clean Si(001)-(2×1) surface with a nearby Sb atom in the nearest equivalent top site without a bond to the reaction site, reaction Si2H6(g) → Si2H5* + H* (dissociative adsorption) at the two atoms of one dimer (bare Si and bare Si), periodic surface cell, 2.36 nm²; r2SCAN+rVV10 (remark: not checked against measurements); reactant adsorption energy (negative if bound): -0.59 eV; ΔE_rxn from the separated reactants to the product: -2.61 eV
a-In–Ga–Zn–O with cation ratio In:Ga:Zn = 3:1:2, O atom (bonded to 1 In, 1 Ga and 1 Zn; to 1 In and 3 Zn without the defect; 3.36 Å from the defect) at interstitial H (charge +1; as a hydroxyl; nearest metals Zn at 2.4 Å, In at 2.5 Å, Ga at 2.6 Å, Ga at 2.9 Å and In at 2.9 Å); DFT (r2SCAN) (remark: not checked against measurements; a learned potential made the glass; includes a lasting rearrangement of the glass; without the cell's charged background, about 0.2 eV higher per unit of positive charge; with the core hole its sign may differ); ΔE_B(O 1s, initial state) with respect to the pristine-film O average: -0.81 eV; O 1s BE shift (initial state only, same atom, defective minus pristine): -0.07 eV
the gas-phase dissociation PdO2⁻ → PdO⁻ + O; ωB97M-V//ωB97X-D3(BJ) (remark: not checked against measurements; a ground state's spin is unsure; spin-contaminated); dissociation energy (T = 0 K): 3.88 eV
gas-phase reaction Ru(acac)2(CO)2 + H2 → RuH(acac)(CO)2 + Hacac, acac: acetylacetonato; CCSD(T)//PBE0-D3(BJ) (remark: not checked against measurements); reaction enthalpy ΔH_r at T = 298 K: 59.5 kJ mol⁻¹
alpha-quartz GeO2 (P3121, no. 152), boron-on-germanium substitution, charge -1, atom: Ge with 4 O at 1.72 to 1.78 Å, 2.9 Å from the defect; HSE06 ΔSCF on r2SCAN geometries (remark: such values missed their lab check); Ge 2p core-level shift (CLS) referenced to the ideal bulk crystal: -0.86 eV
polar orthorhombic HfO2 (space group 29) with cation-site Cr at 18.8% and compensating O vacancies on 4.69% of the O sublattice, fully relaxed, single Hf26Cr6O61 SQS; r2SCAN+rVV10; Bader charge of Cr (average): 1.87 e; Bader charge of Hf (average): 2.72 e; Bader charge of O (average): -1.34 e
diffusion of nickel along the Σ3 (111)[1-10] symmetrical tilt grain boundary in body-centered cubic tungsten; RPBE (remark: the same calculation in r2SCAN missed its lab check); Q = E_f + E_m along [1-10] (E_f = 0 if no defect must form): 2.40 eV; Q = E_f + E_m along [11-2] (E_f = 0 if no defect must form): 2.40 eV; activation energy difference relative to bulk diffusion, along the easiest direction: -2.13 eV; activation enthalpy of s·δ·D_gb relative to volume diffusion, lowest-energy direction: -3.82 eV
HF-promoted aqueous hydrolysis of the Si-Si bond of Si(SiH3)(OH)2-SiH3 (Si cluster model), 3 extra explicit H2O, [etchant] = 1 M, associative alternative to the lowest pathway found; r2SCAN-D4/SMD//B3LYP-D4 (remark: this method missed its lab check); effective activation Gibbs energy at 25 °C (maximum rise above the lowest preceding minimum, reactants included): 95.3 kJ mol⁻¹
borophosphosilicate glass with three B and two P to 14 Si (modelled as Si28B6P4O75), reaction Si-O + H2O → Si-OH + H-O of one molecule with one Si-O bond, at one 1.61 Å bond picked as typical, with the attacked Si bonded to 4 O, and the leaving O to 2 Si at an angle of 144° to the bond, with the molecule beside it, before it reacts; r2SCAN+rVV10 (remark: the glass is a bond-switching model; other bonds change too); Si–O distance (attacked atom to leaving atom): 1.61 angstrom; distance between the attacked Si and the O of the molecule: 4.73 angstrom; O(molecule)–H(transferred) distance: 0.99 angstrom; distance between the leaving-group oxygen and the transferring hydrogen: 5.02 angstrom
isolated Mo adatom on an unsupported hBN monolayer; dielectric-dependent range-separated hybrid r2SCAN (remark: the conduction band edge is a weakly bound state; such values missed their lab check); (+/0) defect level below the bottom of the conduction band: 5.03 eV
cleavage of the SiHFCl–Cl bond in gas-phase SiHFCl2; ωB97M-V//ωB97X-D3(BJ) (remark: not checked against measurements); BDE at 0 K: 4.93 eV
a-In–Ga–Zn–O with cation ratio In:Ga:Zn = 3:1:1, O atom (bonded to 2 In, 1 Ga and 1 Zn; 3.42 Å from the defect) at an O vacancy holding one H (charge +1; as H on metal; the missing O was bonded to 2 In and 2 Zn; nearest metals Zn at 1.8 Å, In at 2.2 Å, Zn at 2.6 Å, In at 3.1 Å and Ga at 3.1 Å); DFT (r2SCAN) (remark: such values missed their lab check; a learned potential made the glass); ¹⁷O quadrupole coupling C_Q (eQV_zz/h): -2.43 MHz; EFG tensor asymmetry: 0.69